Computed values

PBE0-D3(BJ) run on gas-phase reaction VCp2 + HF → VCpF + CpH (remark: not checked against measurements; the saddle lies below the separated products; the barrier from the reactants' complex may be much higher) finished: ΔH^‡ at 298 K for one step, referenced to isolated reactants = 59.6 kJ/mol, entropy of the transition state relative to the separated reactants at 298 K and 1 bar, single step = -106 J/(mol K)
CCSD(T)//PBE0-D3(BJ) run on gas-phase reaction Al(C2H5)2(dmap) → Al(CH3N(CH3)CHCH(CH3)O)(C2H5) + C2H6, dmap: 1-dimethylamino-2-propoxide (remark: the same calculation in ωB97M-V missed its lab check on main-group barriers) finished: activation enthalpy ΔH‡ at 298 K, one step = 253.4 kJ/mol
ωB97M-V//ωB97X-D3(BJ) run on gas-phase reaction WCl5 + cyclo[OSiH2OSiH2OSiH2] → W(OSiH2OSiH2OSiH2Cl)Cl4, second reactant: a molecular model of a siloxane ring of three Si; surface modeled: silica (remark: not checked against measurements; strong spin-orbit coupling is left out) finished: enthalpic barrier at 298 K from infinitely separated reactants along the doublet reaction path = 28.9 kJ/mol
ωB97M(2)//PBE0-D3(BJ) run on gas-phase reaction Ga(OMe)3 + H2S → Ga(OMe)2(SH) + MeOH (remark: not checked against measurements; the reactants first form a complex; the barrier from the reactants' complex may be much higher) finished: ΔH^‡ at 298 K for one step, referenced to isolated reactants = -18.0 kJ/mol
ωB97M-V//PBE0-D3(BJ) run on gas-phase reaction Nb(OiPr)5 + H2O → Nb(OH)(OiPr)4 + iPrOH (remark: not checked against measurements; the saddle lies below the separated products; the reactants first form a complex; the barrier from the reactants' complex may be much higher) finished: ΔH^‡ at 298 K for one step, referenced to isolated reactants = -20.8 kJ/mol, ΔG^‡ at 298 K, 1 bar for one step, referenced to isolated reactants = 31 kJ/mol, ΔG^‡ at 500 K, 1 bar for one step, referenced to isolated reactants = 66 kJ/mol, ΔG^‡ at 700 K, 1 bar for one step, referenced to isolated reactants = 101 kJ/mol
PBE0-D3(BJ) run on gas-phase reaction TiCp2(OiPr)2 → TiCp2(OH)(OiPr) + propene (remark: not checked against measurements) finished: ΔH‡_298K for a single step = 249.6 kJ/mol, single-step entropy of the transition state relative to the reactants at 298 K and 1 bar = 5 J/(mol K)
rev-vdW-DF2//PBE0-D3(BJ) run on the gas-phase reaction BH2F → BF + H2 (remark: the same calculation in ωB97M-V missed its lab check on main-group barriers) finished: activation enthalpy ΔH‡ at 298 K, one step = 363.4 kJ/mol
PW6B95-D3(BJ)//ωB97X-D3(BJ) run on the gas-phase oxidative addition Co(CH2CHCH2)(CO)2 + Si2H6 → Co(CH2CHCH2)(SiH3)2(CO)2 (remark: the same calculation in ωB97M-V missed its lab check on activation energies) finished: ΔH‡(298 K) relative to separated reactants on the singlet surface = 25.7 kJ/mol
ωB97M(2)//ωB97M-V run on the gas-phase reaction Ir(hfac)(CO)2 + H2 → IrH(CO)2 + Hhfac, hfac: hexafluoroacetylacetonato (remark: not checked against measurements; the saddle lies below the separated products; oxidative addition wasn't searched) finished: ΔH^‡ at 298 K for one step, referenced to isolated reactants = 114.7 kJ/mol
ωB97M-V//PBE0-D3(BJ) run on gas-phase reaction SnCp2 + H2O → SnCp(OH) + CpH (remark: not checked against measurements; the barrier from the reactants' complex may be much higher) finished: ΔH^‡ at 298 K for one step, referenced to isolated reactants = 45.3 kJ/mol, ΔG^‡ at 298 K, 1 bar for one step, referenced to isolated reactants = 87 kJ/mol, ΔG^‡ at 500 K, 1 bar for one step, referenced to isolated reactants = 117 kJ/mol, ΔG^‡ at 700 K, 1 bar for one step, referenced to isolated reactants = 146 kJ/mol
r2SCAN-D4//ωB97M-V run on gas-phase reaction Nb(NtBu)(NEt2)3 + SiH4 → Nb(NtBu)H(NEt2)2 + SiH3(NEt2) (remark: not checked against measurements; the saddle lies below the separated products; a lower saddle may have been missed) finished: ΔH^‡ at 298 K for one step, referenced to isolated reactants = 47.6 kJ/mol
PBE0-D3(BJ)//ωB97X-D3(BJ) run on homogeneous gas-phase silylation step TiBr4 + Si2H6 → Ti(SiH3)Br3 + SiH3Br (remark: not checked against measurements) finished: ΔH‡(298 K) relative to separated reactants on the singlet surface = 145.0 kJ/mol
ωB97M-V//ωB97X-D3(BJ) run on homogeneous gas-phase protolytic reaction between TiCl4 and N2H4 producing Ti(NH2NH)Cl3 and HCl (remark: this method missed its lab check on activation energies) finished: ΔH‡(298 K) relative to separated reactants on the singlet surface = 10.2 kJ/mol
PW6B95-D3(BJ)//ωB97X-D3(BJ) run on ligand-exchange pathway from HfI4 + Si2H6 to HfHI3 + SiH3SiH2I in the gas phase (remark: not checked against measurements; the saddle lies below the separated products) finished: ΔH‡(298 K) relative to separated reactants on the singlet surface = 77.3 kJ/mol
r2SCAN-D4//PBE0-D3(BJ) run on gas-phase reaction Te(OMe)2 + NH3 → Te(NH2)(OMe) + MeOH (remark: not checked against measurements; the barrier from the reactants' complex may be much higher) finished: ΔH^‡ at 298 K for one step, referenced to isolated reactants = 55.4 kJ/mol
ωB97M-V//ωB97X-D3(BJ) run on ligand-exchange pathway from SiF4 + SiH3N(CH3)2 to SiF3N(CH3)2 + SiH3F in the gas phase (remark: not checked against measurements) finished: ΔH‡(298 K) relative to separated reactants on the singlet surface = 30.8 kJ/mol
r2SCAN-D4//PBE0-D3(BJ) run on gas-phase reaction ZrH4 + H2O → ZrH3(OH) + H2 (remark: not checked against measurements; the reactants first form a complex; the barrier from the reactants' complex may be much higher) finished: ΔH^‡ at 298 K for one step, referenced to isolated reactants = -73.3 kJ/mol
PW6B95-D3(BJ)//ωB97X-D3(BJ) run on the gas-phase oxidative addition Co(CO)3 + H2O → CoH(OH)(CO)3 (remark: the same calculation in ωB97M-V missed its lab check on activation energies) finished: enthalpic barrier at 298 K from infinitely separated reactants along the doublet reaction path = 106.3 kJ/mol
r2SCAN-D4//PBE0-D3(BJ) run on the gas-phase reaction Ti(C5Me5)(OMe)3 + NH3 → Ti(NH2)(OMe)3 + C5Me5H (remark: not checked against measurements; the barrier from the reactants' complex may be much higher) finished: ΔH^‡ at 298 K for one step, referenced to isolated reactants = 136.1 kJ/mol
ωB97M-V//PBE0-D3(BJ) run on gas-phase reaction AlHCl2 → AlCl + HCl (remark: this method missed its lab check on main-group barriers) finished: activation enthalpy ΔH‡ at 298 K, one step = 289.1 kJ/mol
r2SCAN-D4//ωB97X-D3(BJ) (ωB97X-V for some structures) run on gas-phase reaction MoOF4 + cyclo[OSiH2OSiH2OSiH2] → MoO(OSiH2OSiH2OSiH2F)F3, second reactant: a molecular model of a siloxane ring of three Si; surface modeled: silica (remark: not checked against measurements) finished: ΔH‡(298 K) relative to separated reactants on the singlet surface = 20.5 kJ/mol
PW6B95-D3(BJ)//ωB97X-D3(BJ) run on gas-phase protolysis CoCp2 + CH3OH → Co(CH3O)Cp + CpH (remark: the same calculation in ωB97M-V missed its lab check on activation energies) finished: enthalpic barrier at 298 K from infinitely separated reactants along the doublet reaction path = 107.6 kJ/mol
ωB97M(2)//PBE0-D3(BJ) run on gas-phase reaction Ta(NtBu)(NMe2)3 → Ta(NtBu)H(NMe2)2 + MeN=CH2 (remark: not checked against measurements; the saddle lies below the separated products) finished: ΔH‡_298K for a single step = 181.4 kJ/mol
ωB97M(2)//PBE0-D3(BJ) run on the gas-phase reaction AsH2(OiPr) → AsH2(OH) + propene (remark: not checked against measurements) finished: ΔH‡_298K for a single step = 251.1 kJ/mol
PBE0-D3(BJ)//ωB97X-D3(BJ) run on the gas-phase reaction Hf(CH3O)(MeCp)2(CH3) + HOSiH2OSiH2OH → Hf(OSiH2OSiH2OH)(MeCp)2(CH3) + CH3OH, second reactant: a molecular model of a pair of neighbouring silanols; surface modeled: silica (remark: not checked against measurements; a proton relay through the neighboring OH wasn't searched, and can be far lower) finished: ΔH‡(298 K) relative to separated reactants on the singlet surface = -30.2 kJ/mol
CCSD(T)//ωB97X-D3(BJ) run on ligand-exchange pathway from AlCl3 + Si2H6 to AlHCl2 + SiH3SiH2Cl in the gas phase (remark: not checked against measurements) finished: ΔH‡(298 K) relative to separated reactants on the singlet surface = 70.0 kJ/mol
r2SCAN+rVV10//PBE0-D3(BJ) run on gas-phase reaction Ni(acac)2 → Ni(acac)(CH3) + CH3C(O)CHCO, acac: acetylacetonate (remark: the same calculation in ωB97M-V missed its lab check on main-group barriers; the saddle lies below the separated products; a ground state's spin is unsure; a bond opens before this saddle, over an unknown barrier; the products need a change of spin) finished: activation enthalpy ΔH‡ at 298 K, one step = 166.3 kJ/mol
PBE0-D3(BJ)//ωB97X-D3(BJ) run on gas-phase reaction HfI4 + SiH3OH → Hf(OSiH3)I3 + HI, second reactant: a molecular model of a lone silanol, in its smallest model; surface modeled: silica (remark: not checked against measurements) finished: ΔH‡(298 K) relative to separated reactants on the singlet surface = -4.6 kJ/mol
ωB97M-V//PBE0-D3(BJ) run on gas-phase reaction IrCp(chd) + NH3 → Ir(NH2)(chd) + CpH, chd: 1,3-cyclohexadiene (remark: not checked against measurements; the saddle lies below the separated products; the barrier from the reactants' complex may be much higher) finished: ΔH^‡ at 298 K for one step, referenced to isolated reactants = 175.6 kJ/mol, ΔG^‡ at 298 K, 1 bar for one step, referenced to isolated reactants = 221 kJ/mol, ΔG^‡ at 500 K, 1 bar for one step, referenced to isolated reactants = 252 kJ/mol, ΔG^‡ at 700 K, 1 bar for one step, referenced to isolated reactants = 283 kJ/mol
PW6B95-D3(BJ)//ωB97X-D3(BJ) run on homogeneous gas-phase silylation step GeCl4 + SiH4 → GeCl3SiH3 + HCl (remark: not checked against measurements) finished: ΔH‡(298 K) relative to separated reactants on the singlet surface = 227.9 kJ/mol
ωB97M-V run on gas-phase reaction B(nPr)3 → BH(nPr)2 + propene (remark: this method missed its lab check; the saddle lies below the separated products) finished: ΔH‡_298K for a single step = 120.9 kJ/mol, Gibbs free energy of activation at 298 K and 1 bar (one step) = 125 kJ/mol, Gibbs free energy of activation at 500 K and 1 bar (one step) = 127 kJ/mol, Gibbs free energy of activation at 700 K and 1 bar (one step) = 130 kJ/mol, single-step entropy of the transition state relative to the reactants at 298 K and 1 bar = -14 J/(mol K)
r2SCAN-D4//ωB97M-V run on gas-phase reaction BiBr3 + H2O → BiBr2(OH) + HBr (remark: not checked against measurements; the saddle lies below the separated products; the barrier from the reactants' complex may be much higher) finished: ΔH^‡ at 298 K for one step, referenced to isolated reactants = 41.4 kJ/mol